formula, symmetry, functional, Fermi-level density of states g(EF) in the presence of SOC [per eV per atom]
KTlPo2, I4/mcm, r²SCAN+rVV10, 0.12